First-principles data

amorphous InGaZnO4 | r²SCAN (remark: a learned potential made the glass) | percentage of In atoms with coordination number 4: 3 % | percentage of In atoms with coordination number 5: 47 % | percentage of In atoms with coordination number 6: 49 % | percentage of In atoms with coordination number 7: 1 %